First-principles data

At the DFT (r2SCAN) level, Li3Au4 [R-3] shows a net magnetization of 0.00 μ_B/atom.
When GeS (amorphous) is measured, the density is 3.31 g/cm³. According to r²SCAN+D4, rock salt GeS has a crystallographic density Dx of 4.49 g/cm^3 and a total density of states (TDOS) at EF of 0.003 per eV per atom.
At the DFT (r2SCAN) level, CsTa28Nb16Bi8 [Amm2] shows a crystallographic density Dx of 12.40 g/cm^3, an E_compound − E_competing phases of 26 meV per atom, an atomisation energy per atom of 6.54 eV per atom and a total density of states (TDOS) at EF of 1.01 per eV per atom.
At the r²SCAN+rVV10 level, the (001) surface of BiNb6O10(AsO4)5 [P-4] shows an E_vac − E_VBM (semilocal DFT) of 9.61 eV and a semilocal electron affinity χ = E_vac − EC of 7.78 eV.
At the DFT (r2SCAN) level, the (112) surface of VFeRuAl [P4/nmm] (no spin) shows an electron work function of 4.72 eV.
According to r²SCAN+rVV10, a neutral vanadium-site vacancy (v_{V}) in Al2VS4 [P-3m1] (μ_V at the V-rich limit) has an energy of formation of 2.60 eV.
According to DFT (r2SCAN), ordered TiTa0.5Nb0.5ReAu [Pmma] has a theoretical Eg of 0.00 eV.
At the DFT (r2SCAN) level, Mn2Ni3Ga [P63/mmc] shows a largest atomic magnetic moment of 3.99 μB, a μ0M of 0.00 T, an absolute spin polarisation at the Fermi level of 0.00 % and an energy by which FM order is favored over the best competing order of -7 meV per magnetic atom.
According to DFT (r2SCAN), BiNbO4 [Pnna] has a rigidity modulus of 35 GPa and a Young's modulus E of 92 GPa.
At the DFT (r2SCAN) level, the (0001) surface of Ti3W10C13 [P63/mmc] shows a surface energy of 4.24 J/m2.
According to DFT (r2SCAN), a (001)-oriented surface of MnPt4 [P2/m] (remark: on (001), nearest to Pt) has a r2SCAN H2(g) dissociative chemisorption barrier of 0.01 eV.
At the DFT (r2SCAN) level, MnSc2Hf2N5 [C2/m] shows a largest atomic magnetic moment of 3.97 μB, a μ0M of 0.00 T, an absolute spin polarisation at the Fermi level of 0.00 % and an energy by which FM order is favored over the best competing order of -14 meV per magnetic atom.